Relaxed structures from a DFT study of interstitial O near the interface of amorphous HfO2 on amorphous In2O3

They can include metastable forms and reference structures, such as a clean host or a free molecule. Learned potentials proposed many of the starting structures, and made any amorphous part.

A periodic cell (Hf40In52O159, charge -2), relaxed in r2SCAN:
251
Lattice="11 0 0 0 11 0 0 0 26.2338" pbc="T T T"
O 10.767 9.362 0.019
O 10.677 4.402 0.235
O 7.562 0.44 0.336
Hf 5.367 5.468 0.333
Hf 7.584 8.078 0.289
O 5.636 9.375 0.254
In 9.617 0.058 0.439
O 9.37 7.158 0.36
O 0.921 0.696 0.491
O 3.609 6.304 0.648
O 2.383 3.49 0.786
In 1.478 5.501 0.829
O 2.537 9.577 1.128
In 0.446 2.707 1.214
In 4.115 8.223 1.32
In 5.758 0.184 1.407
O 3.795 1.18 1.641
O 6.235 7.146 1.634
O 8.47 9.364 1.696
O 9.595 1.713 1.764
In 7.944 3.116 2.017
O 5.705 4.471 2.01
In 10.438 8.434 2.04
O 0.849 6.978 2.416
In 2.058 0.099 2.456
O 6.333 1.866 2.51
O 0.605 4.436 2.622
In 4.454 2.885 2.733
O 8.333 5.035 2.709
O 0.957 1.735 3.154
O 3.736 7.839 3.313
O 0.174 10.092 3.283
In 6.569 5.919 3.422
O 5.798 10.241 3.364
In 10.124 5.622 3.528
In 7.569 9.032 3.61
O 3.266 4.189 3.726
O 9.213 7.696 3.748
In 9.973 0.98 3.751
O 8.397 2.419 4.061
In 2.058 6.905 4.157
In 1.427 3.408 4.264
O 2.823 10.775 4.477
In 6.593 1.082 4.569
O 6.351 7.668 4.58
O 8.313 10.69 4.691
O 4.749 2.149 4.772
In 4.467 9.089 4.841
O 10.565 3.988 5.063
O 5.928 4.891 5.124
O 0.128 6.59 5.183
In 1.008 9.984 5.364
O 10.733 0.816 5.715
In 4.122 4.123 5.73
O 2.452 5.559 5.725
O 2.354 8.401 5.655
In 8.585 3.595 5.807
O 8.341 5.643 5.768
In 9.42 7.487 6.009
In 3.463 1.014 6.101
O 2.014 2.696 6.188
O 5.313 10.784 6.221
O 7.552 1.859 6.457
In 6.357 6.394 6.588
O 10.429 9.264 6.606
In 0.271 5.094 6.717
O 4.796 8.018 6.724
In 8.989 10.941 6.72
O 7.699 8.073 7.104
In 3.03 6.968 7.275
O 4.327 2.516 7.449
O 1.975 0.07 7.518
In 0.513 1.809 7.501
O 9.98 3.365 7.59
O 4.518 5.35 7.561
In 6.107 1.495 7.886
In 5.869 9.412 7.921
O 10.117 6.518 7.988
O 1.719 5.138 8.235
O 7.507 10.79 8.243
O 10.241 0.352 8.467
O 7.527 5.252 8.636
O 1.733 7.873 8.635
In 0.443 9.511 8.575
In 3.2 3.798 8.682
O 4.787 0.1 9.028
In 8.261 7.3 9.046
O 6.122 7.818 9.207
O 1.649 2.325 9.345
In 8.909 3.74 9.409
In 0.591 6.308 9.53
In 2.773 0.489 9.603
O 6.702 2.501 9.621
O 9.687 8.905 9.675
In 8.734 10.936 10.017
In 6.156 4.67 10.078
O 10.553 4.668 10.3
O 4.229 4.155 10.366
O 1.458 10.117 10.434
O 9.46 1.983 10.661
In 5.643 1.012 10.899
O 6.679 10.14 10.976
In 0.462 2.945 11.114
O 8.037 7.39 11.187
O 3.639 7.458 11.221
In 5.732 8.123 11.206
O 7.892 4.365 11.347
O 3.646 1.235 11.388
O 0.591 7.157 11.426
O 5.824 6.012 11.724
O 1.893 4.502 11.814
In 9.797 8.318 11.792
In 2.082 8.658 11.802
In 3.784 5.466 12.024
O 9.113 10.348 12.024
O 6.824 1.318 12.534
In 8.368 2.7 12.465
In 7.72 5.973 12.745
O 0.973 1.601 12.771
In 0.293 5.523 12.865
O 10.299 3.71 12.963
In 3.023 2.385 13.063
O 4.563 3.724 13.188
O 5.892 8.701 13.25
In 7.23 10.335 13.171
In 10.529 0.019 13.345
O 0.279 9.082 13.262
O 9.586 6.836 13.399
O 3.168 9.079 13.534
O 9.292 1.573 14.039
O 7.278 3.518 14.248
O 4.013 6.12 14.183
O 1.67 3.867 14.369
O 3.646 1.056 14.599
Hf 0.151 2.655 14.649
O 6.758 6.042 14.595
O 8.798 9.316 14.646
O 0.829 6.418 14.711
Hf 4.564 8.124 14.735
Hf 5.471 4.321 14.843
In 2.275 10.435 14.8
O 6.903 0.341 15.138
Hf 10.468 8.012 15.103
O 0.528 0.531 15.171
Hf 2.468 5.503 15.536
Hf 7.959 2.182 15.634
O 9.703 3.611 15.704
O 1.222 8.82 15.711
O 6.226 8.431 15.874
O 3.652 3.876 15.988
O 3.896 9.761 16.049
Hf 4.925 0.631 16.177
O 5.921 2.592 16.275
O 9.247 6.525 16.272
O 3.376 7.191 16.362
Hf 7.169 6.819 16.472
Hf 8.077 10.033 16.463
O 9.143 0.785 16.592
O 0.891 2.424 16.659
O 5.724 5.358 16.743
O 10.044 9.33 16.904
Hf 9.39 4.728 17.305
Hf 0.094 0.715 17.393
O 1.751 5.059 17.378
Hf 2.247 8.473 17.402
O 8.044 3.206 17.508
O 6.247 10.704 17.466
O 3.647 1.139 17.615
Hf 2.586 3.106 17.637
O 7.839 8.334 17.784
O 1.519 10.365 17.881
Hf 6.249 3.964 18.023
O 0.64 7.454 18.158
O 7.655 5.593 18.281
O 4.42 3.374 18.574
O 10.612 4.414 18.778
Hf 9.886 8.581 18.82
O 8.459 10.339 18.8
O 10.069 1.488 19.024
O 1.493 1.611 18.969
Hf 6.542 9.624 19.098
O 3.17 8.988 19.199
Hf 2.909 0.093 19.367
Hf 1.201 5.786 19.384
O 5.806 7.79 19.4
O 2.13 3.845 19.614
O 3.121 6.259 19.608
O 9.028 7.161 19.932
O 4.944 10.668 19.893
Hf 0.226 2.861 20.096
O 6.118 4.427 20.109
Hf 7.103 6.37 20.255
O 10.457 9.836 20.278
Hf 8.911 0.525 20.406
Hf 4.087 3.57 20.535
O 7.168 1.719 20.571
Hf 3.984 7.646 20.58
O 0.487 7.37 20.696
O 3.628 1.615 20.804
O 7.153 10.145 21.035
O 0.276 4.852 21.153
O 1.914 10.624 21.187
O 9.551 2.41 21.3
O 8.415 5.067 21.283
Hf 5.608 0.683 21.546
O 5.43 6.618 21.557
Hf 7.415 3.424 21.794
Hf 0.801 9.023 21.805
O 1.073 2.365 21.927
O 3.193 4.649 21.938
Hf 9.862 6.469 21.854
O 7.749 7.514 22.012
O 5.365 2.753 22.143
O 2.728 7.966 22.136
O 9.243 0.038 22.356
O 9.95 8.442 22.686
O 4.205 10.81 22.707
Hf 2.451 0.97 22.775
Hf 7.992 9.463 22.886
Hf 1.295 4.352 22.964
Hf 10.211 1.677 23.211
O 6.407 4.722 23.17
O 0.54 6.33 23.246
O 6.712 0.256 23.443
Hf 6.458 6.726 23.444
O 8.195 2.783 23.494
Hf 4.383 4.326 23.623
O 6.077 8.766 23.626
O 0.754 0.413 23.693
O 2.973 2.715 23.748
O 10.739 3.531 23.889
O 9.061 6.181 23.895
O 1.061 8.845 23.923
O 4.535 6.356 24.093
Hf 2.521 7.17 24.123
O 2.48 5.112 24.402
Hf 4.917 10.206 24.545
O 3.034 0.334 24.834
Hf 10.358 7.696 24.789
O 8.454 8.891 24.814
O 9.325 1.119 24.927
Hf 7.296 1.652 25.02
O 3.425 8.805 25.006
In 9.191 4.455 25.078
O 5.342 1.055 25.524
O 4.878 3.819 25.518
O 6.796 6.46 25.476
Hf 1.65 10.039 25.554
O 1.139 7.104 25.712
In 3.453 2.156 25.872
O 7.707 3.39 26.13

A periodic cell (Hf40In52O159), relaxed in r2SCAN:
251
Lattice="11 0 0 0 11 0 0 0 26.2338" pbc="T T T"
O 10.897 9.517 0.014
Hf 7.726 8.173 0.219
O 5.858 9.498 0.229
Hf 5.54 5.537 0.306
O 9.533 7.18 0.266
O 10.996 4.616 0.396
O 1.085 0.875 0.542
In 9.857 0.26 0.639
In 1.797 5.75 0.63
O 3.868 6.514 0.554
O 7.753 0.886 0.743
O 2.737 3.718 0.977
O 2.823 9.714 1.095
In 5.75 0.367 1.372
In 0.78 2.946 1.371
In 4.354 8.345 1.458
O 3.806 1.312 1.575
O 6.478 7.256 1.657
O 8.668 9.357 1.682
O 9.917 2.042 1.864
In 10.713 8.363 1.916
In 7.935 2.919 2.019
O 5.609 4.647 2.075
O 1.518 7.325 2.103
In 2.14 0.194 2.413
O 6.119 2.047 2.622
In 4.215 3.113 2.664
O 1.038 4.81 2.869
O 8.274 4.791 2.954
O 0.198 10.262 3.026
O 5.617 10.159 3.177
O 1.387 2 3.253
In 6.526 5.971 3.442
O 4.258 7.524 3.425
In 7.489 9.186 3.354
In 10.156 5.362 3.591
O 10.03 7.46 3.742
In 2.362 6.498 3.805
In 10.305 1.517 3.887
O 8.27 2.086 4.076
O 3.538 4.538 4.141
In 6.334 0.986 4.535
O 7.196 7.585 4.537
O 2.702 10.606 4.452
O 4.35 2.018 4.623
In 1.634 3.626 4.621
O 10.49 3.499 4.781
In 4.227 9.068 4.866
O 7.866 10.515 4.901
In 0.825 9.692 4.993
O 2.228 8.107 5.314
O 6.412 5.005 5.391
In 8.292 3.596 5.544
O 1.362 5.602 5.55
O 10.719 0.615 5.678
O 9.204 5.476 5.695
In 9.007 7.536 5.713
In 4.792 3.726 5.799
In 3.216 0.888 6.115
O 5.1 10.684 6.136
O 6.698 2.378 6.212
O 10.318 9.104 6.267
O 1.851 2.599 6.442
O 4.614 7.906 6.645
In 8.986 10.692 6.61
In 10.822 4.883 6.9
In 2.617 6.757 7.018
In 6.011 6.32 7.117
O 4.166 5.19 7.232
O 7.545 7.865 7.22
O 4.232 2.333 7.442
O 9.639 3.099 7.434
In 0.356 1.569 7.544
O 10.377 7.167 7.52
O 1.9 10.881 7.532
In 6.01 1.352 7.862
In 5.738 9.313 7.863
O 1.531 4.987 8.118
O 7.418 10.764 8.067
O 10.15 0.046 8.387
In 2.957 3.575 8.507
In 0.306 9.122 8.518
O 7.251 5.146 8.606
O 9.978 6.186 8.576
O 1.777 7.641 8.697
O 4.705 10.919 8.967
O 5.893 7.64 9.146
In 8.114 7.196 9.166
In 8.722 3.513 9.345
O 1.518 2.114 9.361
In 2.642 0.253 9.549
O 6.608 2.366 9.597
O 9.512 8.792 9.698
In 0.866 5.938 9.832
O 10.49 4.302 10.049
In 8.654 10.778 9.984
O 4.004 4.163 10.176
In 6.004 4.441 10.172
O 1.307 9.916 10.378
O 9.31 1.785 10.612
In 5.583 0.783 10.818
O 6.666 9.977 10.842
In 0.344 2.778 11.119
In 5.617 7.977 11.197
O 3.599 1.018 11.297
O 7.823 4.251 11.285
O 7.865 7.31 11.259
O 3.53 7.391 11.286
O 0.438 7.116 11.473
O 1.678 4.716 11.563
O 5.714 5.854 11.739
In 9.675 8.24 11.824
In 1.959 8.598 11.854
In 3.651 5.385 11.998
O 9.021 10.27 12.053
In 8.269 2.569 12.414
O 6.69 1.202 12.486
O 1.02 1.615 12.792
In 7.649 5.822 12.767
O 10.212 3.65 12.877
In 3.087 2.149 12.97
In 0.207 5.481 12.986
O 4.425 3.668 13.135
O 5.798 8.667 13.198
In 7.136 10.258 13.169
O 0.199 9.007 13.31
O 9.482 6.764 13.432
O 3.104 9.052 13.55
In 10.268 10.833 13.602
O 9.245 1.582 14.024
O 7.195 3.498 14.163
O 3.977 6.077 14.185
O 1.529 4.023 14.273
O 3.659 0.992 14.592
Hf 0.139 2.65 14.586
O 6.692 6.021 14.599
O 8.787 9.383 14.637
Hf 4.512 8.102 14.738
Hf 5.38 4.317 14.819
O 0.778 6.464 14.774
In 2.233 10.431 14.799
O 6.883 0.353 15.135
O 0.498 0.545 15.172
Hf 10.454 7.994 15.155
Hf 2.424 5.516 15.543
Hf 7.931 2.218 15.614
O 9.68 3.628 15.656
O 1.194 8.854 15.737
O 6.207 8.446 15.824
O 3.579 3.857 15.938
O 3.857 9.758 16.08
Hf 4.92 0.627 16.192
O 5.893 2.612 16.254
O 9.207 6.53 16.271
O 3.346 7.201 16.351
Hf 7.133 6.832 16.466
Hf 8.057 10.071 16.485
O 9.133 0.82 16.58
O 0.903 2.461 16.603
O 5.684 5.356 16.727
O 10.013 9.325 16.881
Hf 9.394 4.734 17.289
Hf 0.095 0.792 17.409
O 1.745 5.073 17.392
Hf 2.272 8.543 17.396
O 8.034 3.23 17.479
O 6.245 10.727 17.479
O 3.652 1.173 17.624
Hf 2.571 3.135 17.657
O 7.813 8.371 17.774
O 1.499 10.425 17.899
Hf 6.242 3.988 18.018
O 0.662 7.498 18.135
O 7.648 5.615 18.256
O 4.404 3.435 18.566
O 10.611 4.463 18.791
Hf 9.915 8.624 18.809
O 8.486 10.385 18.804
O 10.076 1.579 19.034
O 1.497 1.688 18.96
Hf 6.572 9.679 19.126
O 3.174 9.054 19.212
Hf 2.926 0.164 19.379
Hf 1.213 5.839 19.377
O 5.834 7.844 19.385
O 2.135 3.905 19.648
O 3.153 6.281 19.581
O 9.071 7.186 19.897
O 4.97 10.734 19.907
Hf 0.242 2.941 20.138
O 6.133 4.475 20.092
Hf 7.149 6.406 20.22
O 10.501 9.902 20.245
Hf 8.95 0.599 20.421
Hf 4.094 3.673 20.533
Hf 4.033 7.676 20.527
O 7.214 1.801 20.584
O 0.521 7.422 20.662
O 3.667 1.707 20.793
O 7.199 10.241 21.05
O 0.293 4.917 21.191
O 1.934 10.754 21.212
O 9.592 2.487 21.34
O 8.437 5.134 21.292
Hf 5.637 0.778 21.535
O 5.491 6.657 21.532
Hf 0.856 9.102 21.734
Hf 7.46 3.486 21.829
Hf 9.909 6.534 21.84
O 1.099 2.473 21.997
O 3.209 4.736 21.985
O 7.816 7.598 21.982
O 5.384 2.851 22.149
O 2.792 8.057 22.062
O 9.341 0.122 22.367
O 10.023 8.527 22.641
O 4.27 10.92 22.719
Hf 2.492 1.068 22.816
Hf 8.06 9.56 22.878
Hf 1.33 4.452 23.029
O 6.481 4.779 23.205
O 0.635 6.452 23.233
Hf 10.251 1.781 23.281
Hf 6.534 6.797 23.393
O 6.799 0.317 23.5
O 8.228 2.763 23.501
Hf 4.457 4.41 23.617
O 6.18 8.828 23.632
O 0.835 0.589 23.817
O 3.007 2.831 23.81
O 1.166 9.033 23.822
O 9.182 6.293 23.89
O 10.764 3.652 24.008
O 4.607 6.436 24.022
Hf 2.645 7.312 24.026
O 2.522 5.238 24.498
Hf 5.052 10.306 24.53
Hf 10.484 7.878 24.691
O 8.595 9.027 24.798
O 3.164 0.441 24.856
O 3.541 8.926 24.899
O 9.386 1.109 25.013
Hf 7.463 1.767 25.096
In 9.41 4.76 25.315
O 6.916 6.568 25.444
O 4.99 3.905 25.514
Hf 1.802 10.101 25.544
O 5.51 1.144 25.567
O 1.293 7.383 25.614
In 3.561 2.259 25.864
O 7.87 3.585 26.157

A periodic cell (Hf40In52O159), relaxed in r2SCAN:
251
Lattice="11 0 0 0 11 0 0 0 26.2338" pbc="T T T"
O 10.881 9.451 0.018
Hf 7.747 8.103 0.234
O 0.018 4.497 0.311
O 9.543 7.114 0.263
O 5.849 9.428 0.27
Hf 5.654 5.412 0.361
In 1.813 5.626 0.545
O 3.94 6.365 0.533
In 9.816 0.192 0.6
O 1.067 0.776 0.567
O 7.724 0.855 0.72
O 2.751 3.616 0.983
O 2.769 9.617 1.119
In 4.319 8.254 1.306
In 5.755 0.296 1.416
In 0.758 2.858 1.4
O 3.798 1.207 1.604
O 6.609 7.087 1.641
O 8.683 9.34 1.672
O 9.905 1.915 1.876
In 10.744 8.29 1.923
In 7.945 2.826 2.051
O 1.504 7.154 2.064
O 5.592 4.584 2.16
In 2.141 0.091 2.463
O 6.104 1.995 2.63
In 4.191 3.04 2.691
O 0.978 4.591 2.774
O 8.285 4.647 3.106
O 0.261 10.081 3.137
O 1.369 1.862 3.285
O 4.353 7.554 3.317
O 5.738 10.151 3.277
In 7.615 9.117 3.414
In 6.586 5.926 3.469
In 10.202 5.298 3.633
In 2.539 6.477 3.704
O 9.884 7.411 3.684
In 10.288 1.34 3.903
O 8.256 1.916 4.063
O 3.435 4.525 4.181
O 2.755 10.546 4.513
In 6.366 0.928 4.569
O 4.337 2.033 4.634
In 1.533 3.535 4.599
O 7.191 7.543 4.601
O 10.418 3.34 4.728
In 4.362 9.072 4.828
O 0.971 5.696 5.007
O 7.957 10.415 4.981
In 0.905 9.573 5.133
O 2.417 8.024 5.267
O 6.385 5.004 5.395
In 8.327 3.521 5.471
O 10.762 0.448 5.702
In 9.1 7.442 5.726
In 4.776 3.747 5.807
O 9.171 5.393 5.828
In 3.231 0.896 6.123
O 6.69 2.391 6.188
O 0.587 6.471 6.184
O 5.159 10.755 6.175
O 1.844 2.605 6.433
O 10.422 8.914 6.529
O 4.715 7.982 6.656
In 9.031 10.54 6.699
In 6.097 6.361 7.071
In 2.677 6.866 7.095
O 4.179 5.281 7.201
O 7.667 7.894 7.227
O 9.57 2.988 7.425
In 10.566 4.927 7.374
In 0.347 1.573 7.511
O 4.228 2.38 7.457
O 1.927 10.902 7.558
In 6.006 1.362 7.837
In 5.787 9.342 7.917
O 1.603 5.068 8.098
O 7.432 10.786 8.11
O 10.16 0.09 8.431
In 2.957 3.622 8.523
O 10.124 6.623 8.527
O 7.298 5.157 8.58
O 1.793 7.766 8.727
In 0.304 9.198 8.651
O 4.714 10.956 8.996
In 8.229 7.192 9.171
O 5.967 7.647 9.151
O 1.523 2.152 9.347
In 8.627 3.395 9.336
In 2.652 0.31 9.568
O 6.612 2.386 9.582
O 10.485 4.287 9.723
In 0.822 6.074 9.789
O 9.514 8.903 9.782
In 8.617 10.82 10.026
In 6.024 4.528 10.145
O 4.034 4.201 10.176
O 1.314 10.008 10.471
O 9.325 1.797 10.661
In 5.579 0.812 10.844
O 6.665 10.005 10.864
In 0.337 2.903 11.038
In 5.664 8.002 11.205
O 3.597 1.085 11.315
O 7.84 4.274 11.262
O 7.886 7.325 11.265
O 3.551 7.422 11.285
O 1.628 4.763 11.479
O 0.446 7.174 11.499
O 5.724 5.88 11.751
In 9.663 8.285 11.873
In 1.985 8.624 11.88
In 3.644 5.409 11.971
O 9.009 10.317 12.107
In 8.258 2.609 12.428
O 6.7 1.222 12.499
O 0.97 1.645 12.722
O 10.222 3.709 12.798
In 7.664 5.837 12.77
In 3.064 2.189 12.997
In 0.22 5.533 12.989
O 4.407 3.707 13.125
O 5.804 8.703 13.215
In 7.17 10.282 13.232
In 10.514 0.05 13.289
O 0.185 9.085 13.317
O 9.49 6.787 13.442
O 3.102 9.098 13.568
O 9.273 1.615 14.007
O 7.195 3.552 14.146
O 1.544 4.028 14.22
O 3.97 6.102 14.174
O 3.651 1.03 14.601
Hf 0.119 2.698 14.598
O 6.694 6.067 14.59
Hf 4.51 8.121 14.736
O 8.705 9.284 14.707
Hf 5.369 4.362 14.808
O 0.781 6.506 14.762
In 2.236 10.458 14.847
O 6.893 0.396 15.142
O 0.5 0.59 15.116
Hf 10.431 8.075 15.149
Hf 2.413 5.549 15.537
Hf 7.932 2.256 15.597
O 9.678 3.699 15.622
O 1.192 8.874 15.743
O 3.57 3.888 15.926
O 6.141 8.455 15.878
O 3.858 9.789 16.091
Hf 4.923 0.652 16.198
O 5.893 2.648 16.237
O 9.235 6.581 16.286
O 3.331 7.218 16.345
Hf 7.143 6.875 16.45
Hf 8.08 10.121 16.486
O 9.13 0.887 16.577
O 0.88 2.48 16.594
O 5.686 5.393 16.711
O 10.059 9.458 16.912
Hf 9.397 4.78 17.284
Hf 0.078 0.785 17.392
O 1.721 5.089 17.377
Hf 2.261 8.551 17.403
O 8.037 3.273 17.451
O 6.249 10.758 17.478
O 3.661 1.207 17.624
Hf 2.56 3.154 17.648
O 7.851 8.409 17.755
O 1.528 10.452 17.874
Hf 6.236 4.019 17.996
O 0.645 7.519 18.14
O 7.645 5.646 18.242
O 4.394 3.476 18.549
O 10.6 4.471 18.789
Hf 9.904 8.646 18.804
O 8.473 10.414 18.817
O 1.494 1.702 18.944
O 10.081 1.566 19.038
Hf 6.569 9.694 19.118
O 3.172 9.072 19.204
Hf 2.924 0.179 19.37
Hf 1.202 5.846 19.374
O 5.844 7.853 19.357
O 2.13 3.916 19.637
O 3.138 6.304 19.563
O 9.063 7.205 19.9
O 4.967 10.738 19.905
Hf 0.237 2.941 20.13
O 6.141 4.47 20.081
Hf 7.15 6.411 20.213
O 10.496 9.901 20.25
Hf 8.943 0.602 20.431
Hf 4.098 3.672 20.525
Hf 4.032 7.692 20.505
O 7.207 1.796 20.595
O 0.52 7.418 20.666
O 3.671 1.71 20.782
O 7.187 10.233 21.06
O 0.288 4.912 21.183
O 1.93 10.755 21.202
O 9.583 2.485 21.343
O 8.437 5.132 21.279
Hf 5.63 0.774 21.538
O 5.487 6.664 21.492
Hf 0.855 9.098 21.733
Hf 7.454 3.49 21.828
Hf 9.905 6.528 21.837
O 1.101 2.464 21.98
O 3.204 4.714 21.982
O 7.811 7.585 21.997
O 2.795 8.072 22.045
O 5.38 2.846 22.15
O 9.325 0.113 22.376
O 10.025 8.517 22.645
O 4.263 10.914 22.727
Hf 2.471 1.053 22.819
Hf 8.059 9.543 22.888
Hf 1.325 4.434 23.012
O 6.462 4.784 23.185
O 0.662 6.446 23.213
Hf 10.233 1.775 23.28
Hf 6.481 6.801 23.376
O 6.791 0.319 23.52
O 8.204 2.781 23.521
Hf 4.446 4.384 23.625
O 6.164 8.832 23.623
O 0.81 0.586 23.809
O 3.011 2.798 23.815
O 1.173 9.022 23.826
O 9.221 6.264 23.889
O 4.555 6.429 23.933
O 10.745 3.648 23.959
Hf 2.633 7.292 24.001
O 2.511 5.203 24.508
Hf 5.034 10.288 24.528
Hf 10.491 7.84 24.689
O 8.592 8.989 24.802
O 3.138 0.395 24.86
O 3.551 8.875 24.943
O 9.358 1.125 25.017
Hf 7.422 1.76 25.099
In 9.396 4.716 25.302
O 6.883 6.553 25.405
O 5.02 3.845 25.502
O 5.488 1.087 25.592
O 1.302 7.341 25.611
Hf 1.786 10.06 25.572
In 3.571 2.195 25.878
O 7.811 3.614 26.209

A periodic cell (Hf40In52O159), relaxed in r2SCAN:
251
Lattice="11 0 0 0 11 0 0 0 26.2338" pbc="T T T"
O 10.877 9.534 0.025
Hf 5.481 5.528 0.181
Hf 7.713 8.194 0.226
O 5.855 9.512 0.236
O 9.505 7.173 0.264
O 1.075 0.879 0.529
In 9.801 0.281 0.632
O 10.984 4.658 0.564
O 3.852 6.512 0.678
O 7.698 0.98 0.788
In 1.779 5.805 0.83
O 2.75 3.731 0.963
O 2.802 9.777 1.085
In 0.788 2.898 1.329
In 5.747 0.395 1.406
In 4.334 8.403 1.466
O 3.82 1.333 1.562
O 5.978 4.465 1.747
O 8.657 9.412 1.672
O 9.902 2.043 1.836
O 6.504 7.351 1.773
In 7.892 2.933 2.023
In 10.649 8.48 1.98
O 1.425 7.472 2.15
In 2.141 0.212 2.453
In 4.285 3.169 2.564
O 6.078 2.037 2.821
O 1.263 4.978 2.987
O 1.369 2.052 3.214
O 8.317 4.677 3.177
O 5.716 10.229 3.189
O 0.218 10.294 3.164
In 7.407 9.002 3.3
In 6.519 5.844 3.421
O 4.436 5.121 3.47
O 4.052 7.924 3.452
In 10.256 5.362 3.649
O 9.916 7.451 3.708
In 10.372 1.479 3.869
In 2.238 6.827 3.932
O 8.355 1.972 4.093
In 6.565 0.862 4.539
O 2.694 10.726 4.497
O 3.724 2.667 4.596
O 7.087 7.481 4.593
O 10.544 3.491 4.691
In 1.723 3.714 4.679
O 3.629 5.328 4.681
O 7.976 10.261 4.901
In 4.269 9.252 5.017
In 0.873 9.803 5.22
In 8.348 3.626 5.461
O 6.531 5.033 5.501
O 2.266 8.242 5.548
O 10.672 0.558 5.72
O 9.317 5.517 5.737
O 1.278 5.688 5.659
In 8.947 7.533 5.657
O 5.087 0.068 5.945
In 4.88 3.848 5.914
In 3.146 1.106 6.061
O 6.652 2.421 6.089
O 10.391 8.889 6.484
O 1.725 2.718 6.558
In 9.011 10.531 6.643
O 4.764 8.162 6.791
In 10.816 4.934 7.086
In 6.08 6.447 7.09
In 2.688 6.76 7.108
O 7.677 7.899 7.309
O 4.219 2.43 7.431
O 9.622 3.079 7.378
O 4.284 5.311 7.392
O 1.884 10.958 7.452
In 0.286 1.58 7.568
In 5.963 1.317 7.714
O 7.423 10.796 8
O 1.64 5.053 8.204
In 5.901 9.252 8.286
O 10.146 0.008 8.415
O 10.204 6.531 8.375
In 2.927 3.553 8.592
O 7.37 5.054 8.577
In 0.25 9.07 8.598
O 1.78 7.708 8.716
O 4.645 10.942 8.862
In 8.316 7.003 9.155
O 5.973 7.352 9.196
In 8.664 3.39 9.291
O 1.497 2.088 9.403
In 2.6 0.221 9.492
O 6.598 2.3 9.501
In 0.757 6.009 9.806
O 9.502 8.787 9.771
O 10.453 4.278 9.863
In 8.627 10.744 9.974
In 6.015 4.474 10.087
O 4.047 4.027 10.25
O 6.598 9.83 10.431
O 1.281 9.929 10.425
O 9.316 1.722 10.626
In 5.585 0.705 10.71
In 0.316 2.862 11.085
O 7.803 4.154 11.247
In 5.7 7.832 11.23
O 3.608 0.893 11.268
O 7.913 7.178 11.253
O 3.57 7.342 11.312
O 1.628 4.704 11.528
O 0.441 7.127 11.512
O 5.726 5.745 11.792
In 1.996 8.569 11.834
In 9.643 8.212 11.878
In 3.636 5.315 11.979
O 8.924 10.224 12.084
O 6.693 1.018 12.391
In 8.208 2.481 12.382
O 0.974 1.596 12.741
O 10.183 3.658 12.836
In 7.705 5.681 12.773
In 3.11 2.036 12.906
In 0.215 5.482 13.014
O 4.341 3.623 13.169
O 5.787 8.696 13.159
O 0.155 9.055 13.317
In 10.462 10.995 13.279
In 7.18 10.212 13.361
O 9.484 6.737 13.462
O 3.065 9.058 13.556
O 9.23 1.547 13.989
O 7.149 3.451 14.091
O 3.985 6.059 14.192
O 1.467 4.041 14.287
O 3.641 0.973 14.591
Hf 0.097 2.658 14.597
O 6.749 5.97 14.595
Hf 4.468 8.091 14.724
O 8.694 9.27 14.738
Hf 5.345 4.317 14.804
O 0.792 6.519 14.759
In 2.203 10.423 14.839
O 0.466 0.548 15.118
O 6.873 0.381 15.162
Hf 10.434 8.044 15.158
Hf 2.398 5.525 15.546
Hf 7.915 2.244 15.599
O 9.638 3.655 15.624
O 6.125 8.41 15.819
O 1.176 8.856 15.771
O 3.549 3.861 15.939
O 3.837 9.761 16.091
Hf 4.893 0.626 16.205
O 5.877 2.634 16.235
O 9.24 6.562 16.3
O 3.318 7.209 16.337
Hf 7.136 6.847 16.43
Hf 8.074 10.114 16.527
O 9.113 0.878 16.586
O 0.858 2.448 16.6
O 5.663 5.383 16.704
O 10.05 9.454 16.939
Hf 9.381 4.756 17.287
Hf 0.066 0.752 17.399
O 1.703 5.077 17.385
Hf 2.266 8.536 17.425
O 8.01 3.259 17.458
O 6.22 10.72 17.478
O 3.638 1.186 17.625
Hf 2.537 3.132 17.645
O 7.813 8.389 17.753
O 1.527 10.428 17.893
Hf 6.216 4.017 17.995
O 7.631 5.637 18.238
O 0.642 7.51 18.161
O 4.379 3.451 18.543
O 10.582 4.46 18.796
Hf 9.903 8.631 18.821
O 8.45 10.399 18.818
O 10.068 1.555 19.034
O 1.479 1.68 18.956
Hf 6.544 9.681 19.134
O 3.17 9.05 19.241
Hf 2.91 0.162 19.389
Hf 1.188 5.837 19.389
O 5.821 7.843 19.411
O 2.11 3.902 19.632
O 3.127 6.294 19.571
O 9.056 7.185 19.898
O 4.959 10.752 19.904
Hf 0.224 2.932 20.13
O 6.117 4.486 20.075
Hf 7.138 6.408 20.222
O 10.484 9.89 20.257
Hf 8.928 0.603 20.426
Hf 4.075 3.657 20.51
O 7.196 1.796 20.576
Hf 4.016 7.66 20.556
O 0.511 7.417 20.689
O 3.632 1.705 20.8
O 7.178 10.234 21.057
O 0.276 4.914 21.193
O 1.912 10.74 21.214
O 9.571 2.493 21.333
O 8.424 5.14 21.292
Hf 5.627 0.772 21.55
O 5.479 6.652 21.571
Hf 7.45 3.485 21.812
Hf 0.844 9.091 21.761
O 3.188 4.735 21.941
Hf 9.891 6.538 21.857
O 1.062 2.467 21.999
O 7.812 7.606 21.984
O 5.371 2.857 22.127
O 2.78 8.031 22.099
O 9.326 0.125 22.367
O 10.015 8.533 22.663
O 4.247 10.902 22.712
Hf 2.47 1.062 22.809
Hf 8.044 9.569 22.888
Hf 1.313 4.446 23.028
O 6.485 4.774 23.199
Hf 10.223 1.788 23.285
O 0.592 6.434 23.259
Hf 6.573 6.783 23.412
O 6.766 0.313 23.48
O 8.21 2.736 23.469
Hf 4.441 4.416 23.561
O 6.175 8.812 23.651
O 0.809 0.583 23.815
O 2.99 2.829 23.779
O 9.135 6.299 23.899
O 1.162 9.009 23.859
O 10.773 3.644 24.07
O 4.649 6.41 24.131
Hf 2.635 7.299 24.077
O 2.547 5.231 24.438
Hf 5.041 10.3 24.533
Hf 10.475 7.88 24.72
O 3.15 0.446 24.835
O 8.583 9.038 24.811
O 3.534 8.918 24.939
O 9.327 1.071 24.997
Hf 7.439 1.811 25.096
O 4.988 3.857 25.431
In 9.465 4.818 25.381
O 6.918 6.58 25.483
O 5.502 1.133 25.563
O 1.273 7.313 25.645
Hf 1.781 10.134 25.557
In 3.558 2.257 25.834
O 7.969 3.565 26.118
